Calculated properties

Formula & Space group & System & Theory & Density of states within about 0.4 eV of the Fermi energy [states/eV per atom] \\
\hline
Ru4RhAl5 & P4/mmm & Co substitutional on Ru (Co_Ru) (site 1 of 2), 1 in 16 & r²SCAN & 0.594 \\